Calculated properties

crystal  symmetry  method  calculated smallest direct band-gap energy E$_g$,dir [eV]
RbAuO$_2$  Cmcm, #63  hybrid DFT (HSE06)  3.67